Calculated properties

With r2SCAN meta-GGA, we obtain for an In atom (neighbours O at 2.00, 2.04, 2.06 and 2.32 Å; nearest metal Zn at 2.96 Å; 2.68 Å from the defect) at an O vacancy (charge +2; the missing O was bonded to 2 In and 1 Zn; nearest metals In at 2.5 Å, Zn at 2.6 Å, In at 2.7 Å, Ga at 3.3 Å and Ga at 3.6 Å) in low-density a-InGaZnO4 (ρ = 4.75 g/cm³) (remark: such values missed their lab check, which had only other elements; a learned potential made the glass; the structure isn't a minimum in HSE06; includes a lasting rearrangement of the glass) a nuclear quadrupole interaction constant C_Q(¹¹⁵In) of 467 MHz and a ηQ of 0.67.